Computed values

- FeNi (space group Pm-3m): DFT (PBE) density of states within about 0.2 eV of the Fermi level 1.596 states/eV per atom, mean Fermi velocity 2.449 10⁵ m/s, spin polarisation near the Fermi level -80.95 %, largest spin moment on one atom 2.836 μB; vs observed: Fe0.5Ni0.5 (alloy, Fm-3m): ordered moment 2.54 μB (single crystal, for Fe, 300 K, disordered, neutron scattering)
- ordered Hf0.5Ti0.5Si (space group P21/m), +1.12% shear strain between [010] and [100]: DFT (PBE) density of states within about 0.2 eV of the Fermi level 0.283 states/eV per atom, energy relative to the unstrained cell 0.536 meV/atom, shear stress 0.933 GPa